First-principles data

| Crystal | Space group | System | Theory | Remark | Highest optical phonon frequency at Γ [cm^-1] |
|---|---|---|---|---|---|
| rhombohedral strontium magnesium bromide (SrMgBr2) | #166 | - | r²SCAN | without LO-TO splitting | 167 |
| tetragonal intermetallic CoIn2 | #123 | - | PBEsol | without LO-TO splitting | 235 |
| rhombohedral CsBa2O6At | #148 | - | PBEsol | without LO-TO splitting | 626 |
| KRb4CuO2Se | P4/mmm | - | MACE-MPA-0 (machine-learned potential) | without LO-TO splitting | 622 |
| rhombohedral rubidium lithium arsenide (RbLi2As) | #160 | - | PET-OMat-S (machine-learned potential) | without LO-TO splitting | 421 |
| NiAs-type PtSn | - | - | PBEsol | without LO-TO splitting | 191 |
| orthorhombic intermetallic MgPt5 | #65 | - | PBEsol | without LO-TO splitting | 298 |
| monoclinic Ag2Au2SnPbO4 | #5 | -0.5% (001) biaxial strain | PBEsol | without LO-TO splitting | 536 |